Mg2MnWN4 in I4/mmm, #139 by DFT-r2SCAN → mean atomic volume 9.9 A^3/atom
Co2HfSnO6 in Pba2, #32 by r2SCAN+U+rVV10 → enthalpy of formation -2.21 eV atom⁻¹
Mg2FePdGe2 in P4/nmm, double counting: fixed, kelvin: 600 by PBEsol+DMFT at 600 K with a fixed double counting → relative DMFT spectral weight of the magnetic ions at the poorer gap edge (taken as 0 for no gap or a gap set by a wide band) 0.00 %
CaBi in P63/mmc, #194 by DFT-r2SCAN → mass per unit volume 6.03 g/cc, cohesive energy per atom 3.12 eV atom⁻¹, electronic DOS g(E_F) 0.042 per eV per atom
Zr2O3(NO3)2 in C2/m, #12 by r2SCAN+rVV10 → mean atomic volume 16.0 A^3/atom
CrTa17N9 in P1, #1 by DFT-r2SCAN → enthalpy of formation -0.98 eV atom⁻¹
WBeB in P63/mmc, #194 by DFT-r2SCAN → mean atomic volume 9.2 A^3/atom
La2PtP2O2 in P-421m, #113, treated as non-magnetic by r2SCAN+rVV10 → mass per unit volume 7.02 g/cc, cohesive energy per atom 6.38 eV atom⁻¹
barium monoferrite (BaFe2S4) in I4/m, (100) surface by DFT-r2SCAN → surface energy per unit area 0.24 J/m2
GeAs4Te7 in P-3m1, #164 by r2SCAN+D4 → shear modulus μ 25 GPa, Young's modulus E 60 GPa
Ni2MnTiO6 in R3, #146 by r2SCAN+U → mean atomic volume 9.7 A^3/atom
MoNi2Cu in Pmmm, #47 by DFT-r2SCAN → mass per unit volume 9.60 g/cc, E_hull (compound itself excluded from the hull) 79 meV per atom, cohesive energy per atom 4.66 eV atom⁻¹, electronic DOS g(E_F) 0.66 per eV per atom
CuGa3O6 in Pc, #7 by DFT-r2SCAN → mass per unit volume 6.38 g/cc, E_hull (compound itself excluded from the hull) 38 meV per atom, cohesive energy per atom 4.63 eV atom⁻¹
NaMnAs in P4/nmm, #129 by DFT-r2SCAN → theoretical VBM–CBM gap 0.98 eV
U2Ni3Ir in P63/mmc, #194 by the learned potential PET-OMATPES, at its own relaxed structure and not DFT's → equilibrium volume predicted by a machine-learned interatomic potential 15.22 A^3/atom, MLFF-predicted E_form after MLFF relaxation -0.356 eV atom⁻¹, MLIP energy above competing phases (MLIP-relaxed structures) 44 meV per atom
potassium cyanide in P4/mmm, #123 by an optimally tuned hybrid → theoretical VBM–CBM gap 5.24 eV
ScW in P2/c, #13 by DFT-r2SCAN → mass per unit volume 9.31 g/cc, E_hull (compound itself excluded from the hull) 171 meV per atom, cohesive energy per atom 5.83 eV atom⁻¹, electronic DOS g(E_F) 0.77 per eV per atom
Pa2AlC2 in I4/mmm, #139 by DFT-r2SCAN → shear modulus μ 95 GPa, Young's modulus E 237 GPa
NiPtS2 in Pm, #6 by r2SCAN+rVV10 → theoretical direct band gap 0.26 eV
TeSeO4 in Cc, #9 by DFT-HSE06 → theoretical VBM–CBM gap 4.18 eV
Fe2AlMoO6 in R3, #146 by r2SCAN+U → mass per unit volume 5.39 g/cc, E_hull (compound itself excluded from the hull) 44 meV per atom
LaFeZn2Ga4 in P-4m2, #115 by DFT-PBEsol → maximum local magnetic moment 2.01 μ_B, μ_0M 0.00 T, abs(P(E_F)) 0.00 %, E(lowest non-FM order) − E(FM) -46 meV per magnetic atom
MnAuF3 in P4mm by r2SCAN+U → theoretical VBM–CBM gap 0.00 eV
Rb3Li(BF4)4 in Pm, #6 by DFT-r2SCAN → mass per unit volume 2.86 g/cc, E_hull (compound itself excluded from the hull) 23 meV per atom, cohesive energy per atom 4.99 eV atom⁻¹
HfTi2O5 in Cmcm, #63 by r2SCAN+U → mean atomic volume 12.8 A^3/atom
Na2B6Se3 in R-3c, #167 by DFT-HSE06 → theoretical direct band gap 2.59 eV
tin sesquiselenide in R-3m, #166 by rev-vdW-DF2 → net magnetization 0.00 μB per atom
Pt8Si3 in Pm-3m, #221 by DFT-r2SCAN → enthalpy of formation -0.65 eV atom⁻¹
YNbF6 in Pm by DFT-r2SCAN → net magnetization 0.00 μB per atom
IrAsP in P21/c by DFT-HSE06 → theoretical direct band gap 1.77 eV, theoretical energy gap including spin-orbit interaction 1.31 eV
Ni2TeS2 in P4/mmm, #123 by r2SCAN+rVV10 → mean atomic volume 18.6 A^3/atom
calcite-type scandium borate by AFQMC on cohesion (with the RPA's size correction) → cohesive energy from auxiliary-field quantum Monte Carlo 6.97 eV atom⁻¹, relative correlation contribution to the cohesive energy 27 %